## TiN on nitride planes Al·Ga·Al·Al·Al·Al on GaN at +0% strain, In in channel plane 2
LDA results
remark: planes in order from the GaN
least buckling of a nitride plane: 0.56 Å

## Zr on nitride planes Al·Al·Al·Al·Al·Al·Al·Al·Al·Ga·Ga·Ga on GaN at −2.4% strain, In in channel plane 3
LDA results
remark: planes in order from the GaN
least buckling of a nitride plane: 0.58 Å
depth of the electron gas: 5.61 Å

## NbN/AlN (12 ML)/GaN at a strain of −2.4% with In in channel plane 3
PBE results
remark: planes in order from the GaN
least buckling of a nitride plane: 0.61 Å